Calculations on Ba3Pd2Cu (No. 62) with r2SCAN yield a field gradient Vzz (Cu) of 5.81 ×10²¹ V/m², a field gradient's asymmetry (Cu) of 0.12, a quadrupole coupling size (Cu) of 30.9 MHz and a highest NQR line (Cu) of 15.5 MHz. With r2SCAN+rVV10, we obtain for Sr2LaInN (No. 123) a field gradient Vzz (Sr) of -11.3 ×10²¹ V/m², a field gradient's asymmetry (Sr) of 0.09, a quadrupole coupling size (Sr) of 83.2 MHz, a highest NQR line (Sr) of 13.9 MHz, a field gradient Vzz (La) of -40.8 ×10²¹ V/m² and a field gradient's asymmetry (La) of 0.00. Calculations on alpha-Ta3P with r2SCAN yield a field gradient Vzz (P) of 2.52 ×10²¹ V/m² and a field gradient's asymmetry (P) of 0.31. Calculations on Ba2GdCl7 (P21/c) with r2SCAN+rVV10 yield a field gradient Vzz (Gd) of -7.14 ×10²¹ V/m², a field gradient's asymmetry (Gd) of 0.75, a quadrupole coupling size (Gd) of 219 MHz and a highest NQR line (Gd) of 119 MHz. Calculations on monazite-type YPO4 with r2SCAN yield a field gradient Vzz (Y) of 6.27 ×10²¹ V/m², a field gradient's asymmetry (Y) of 0.41, a field gradient Vzz (P) of -1.06 ×10²¹ V/m² and a field gradient's asymmetry (P) of 0.48. With r2SCAN, we obtain for CaYAl4 (No. 216) a field gradient Vzz (Ca) of 0.00 ×10²¹ V/m², a field gradient Vzz (Y) of 0.00 ×10²¹ V/m², a field gradient Vzz (Al) of 0.96 ×10²¹ V/m², a field gradient's asymmetry (Al) of 0.00, a quadrupole coupling size (Al) of 3.42 MHz and a highest NQR line (Al) of 1.02 MHz. With r2SCAN, we obtain for MgAg5Al2 (I4/mmm) a field gradient Vzz (Mg) of -0.50 ×10²¹ V/m², a field gradient's asymmetry (Mg) of 0.00, a quadrupole coupling size (Mg) of 2.38 MHz, a highest NQR line (Mg) of 0.715 MHz, a field gradient Vzz (Al) of -0.71 ×10²¹ V/m² and a field gradient's asymmetry (Al) of 0.85. Calculations on CoGaAlS4 (P4122) with r2SCAN yield a field gradient Vzz (Co) of -11.8 ×10²¹ V/m², a field gradient's asymmetry (Co) of 0.33, a quadrupole coupling size (Co) of 120 MHz, a highest NQR line (Co) of 25.4 MHz, a field gradient Vzz (Ga) of -1.45 ×10²¹ V/m² and a field gradient's asymmetry (Ga) of 0.95. Calculations on DyPdGa (No. 62) with r2SCAN yield a field gradient Vzz (Pd) of 11.5 ×10²¹ V/m², a field gradient's asymmetry (Pd) of 0.27, a quadrupole coupling size (Pd) of 183 MHz, a highest NQR line (Pd) of 54.1 MHz, a field gradient Vzz (Ga) of 7.03 ×10²¹ V/m² and a field gradient's asymmetry (Ga) of 0.14. Calculations on AuGa2Se4 (P-42m) with r2SCAN+rVV10 yield a field gradient Vzz (Ga) of 1.84 ×10²¹ V/m², a field gradient's asymmetry (Ga) of 0.23, a quadrupole coupling size (Ga) of 7.63 MHz, a highest NQR line (Ga) of 3.85 MHz, a field gradient Vzz (Se) of -11.3 ×10²¹ V/m² and a field gradient's asymmetry (Se) of 0.30. With r2SCAN, we obtain for KBa2ReN4 (P21) a field gradient Vzz (K) of -2.23 ×10²¹ V/m², a field gradient's asymmetry (K) of 0.55, a quadrupole coupling size (K) of 3.25 MHz, a highest NQR line (K) of 1.71 MHz, a field gradient Vzz (Re) of 11.1 ×10²¹ V/m² and a field gradient's asymmetry (Re) of 0.48. Calculations on C14H11N3O2S (P-1) with r2SCAN+rVV10 yield a field gradient Vzz (S) of -21.4 ×10²¹ V/m², a field gradient's asymmetry (S) of 0.70, a quadrupole coupling size (S) of 35.9 MHz and a highest NQR line (S) of 19.4 MHz. With r2SCAN, we obtain for Ti2AlB2 (No. 65) a field gradient Vzz (Ti) of -1.42 ×10²¹ V/m², a field gradient's asymmetry (Ti) of 0.56, a quadrupole coupling size (Ti) of 8.46 MHz, a highest NQR line (Ti) of 1.75 MHz, a field gradient Vzz (Al) of -0.57 ×10²¹ V/m² and a field gradient's asymmetry (Al) of 0.99. Calculations on KNaCdO2 (No. 15) with r2SCAN yield a field gradient Vzz (K) of -2.50 ×10²¹ V/m², a field gradient's asymmetry (K) of 0.84, a quadrupole coupling size (K) of 3.64 MHz, a highest NQR line (K) of 2.03 MHz, a field gradient Vzz (Na) of -1.74 ×10²¹ V/m² and a field gradient's asymmetry (Na) of 0.36. With r2SCAN, we obtain for FrCuInF6 (No. 74) a field gradient Vzz (In) of 7.73 ×10²¹ V/m², a field gradient's asymmetry (In) of 0.53, a quadrupole coupling size (In) of 144 MHz and a highest NQR line (In) of 23.5 MHz. Calculations on BaSr2Ga2Ge2 (No. 71) with r2SCAN yield a field gradient Vzz (Ba) of 5.73 ×10²¹ V/m², a field gradient's asymmetry (Ba) of 0.81, a quadrupole coupling size (Ba) of 32.7 MHz, a highest NQR line (Ba) of 18.1 MHz, a field gradient Vzz (Sr) of 0.12 ×10²¹ V/m² and a field gradient's asymmetry (Sr) of 0.06.